We ran rev-vdW-DF2 on Mo(PhEt)2 adsorbed on Mo(321) precovered with 9.0 NH per nm² (1.67 nm² cell, PhEt: ethylbenzene) (remark: the search may have missed a lower arrangement of the layer) and found that its net Bader charge of the adsorbate is -0.01 e, its adsorption-induced work function change is -0.16 eV and its top harmonic vibrational frequency of the adsorbed species is 3076 1/cm.

When CH3CH2O adsorbed on Cl-precovered Ir(111) with 7.8 Cl atoms per nm² (1.03 nm² of surface per periodic cell) is calculated with rev-vdW-DF2 (remark: the layer rearranges into a higher form than its reference, and a lower one may exist; the search may have missed a lower arrangement of the layer), the net Bader charge of the adsorbate is -0.26 e, the adsorption-induced work function change is -0.39 eV and the top harmonic vibrational frequency of the adsorbed species is 3038 1/cm.

When SiH3N(CH3)2 on Si-terminated NiSi2(111) with 7.8 preadsorbed CO per nm² (1.15 nm² of surface per periodic cell) is calculated with rev-vdW-DF2 (remark: the surface itself rearranges; an adsorbed state may be short-lived; the layer has a lower arrangement that the search missed; the layer is metastable), the net Bader charge of the adsorbate is 0.18 e, the adsorption-induced work function change is -0.38 eV and the top harmonic vibrational frequency of the adsorbed species is 3035 1/cm.

We ran r²SCAN+rVV10 on InMe3 adsorbed on Si(100)-(2×1), with one Br on each dimer atom (molecular adsorption, coverage 0.85 nm⁻²) (remark: at best metastable, as a reacted form is lower in r2SCAN+rVV10) and found that its net Bader charge of the adsorbate is -0.02 e and its VL shift upon adsorption is 0.15 eV.